DFT results

According to DFT-r2SCAN, monoclinic Ru2Gd5O12 (C2/m, #12) has a B0 of 162 GPa.
According to r²SCAN+rVV10, monoclinic SnRbCsGeI4Br2 (P2_1, #4) has a B0 of 13 GPa.